First-principles data

## CNPt₂Zr₄ [P3̄m1, no. 164]
HSE06 hybrid DFT results
incompressibility: 185 GPa

## Cd₂Hg₂MgS₅ [Imm2, no. 44]
DFT (PBEsol) results
incompressibility: 60 GPa

## AgBaP [P6̄m2, no. 187]
DFT (PBEsol) results
incompressibility: 59 GPa

## FeCo2InGa3 [C2/m]
SevenNet-l3i5 (machine-learned potential) results
incompressibility: 120 GPa